r2SCAN meta-GGA predicts that CoPdNi in P3m1 has a mean density of states in a window of roughly ±0.2 eV centred on E_F of 1.006 states/eV per atom, an average v_F of 3.523 10⁵ m/s, a spin polarization ratio near the Fermi energy of -71.57 % and a largest local spin magnetic moment μ_spin of 2.095 Bohr magnetons. DFT (PBEsol) gives a sheet of HfSSe in P2/m (2 layers) a valence band maximum below the vacuum level of 5.7 eV. DFT (PBE) predicts that the (010) surface of yttrium oxide (Y2O3) in Pccn (t_film = 18.2 Å) (remark: doubtful: it includes the strain energy of another functional's geometry) has a specific surface energy of 0.5 J m-2. Experimentally, Y2O3 (cubic, Ia-3) has a mean surface energy of 1.66 J/m² (surface enthalpy). PBE+D3(BJ) predicts that an isolated sheet of TiSSe in P63mc (thickness 1 layer) has a valence band maximum below the vacuum level of 6.2 eV.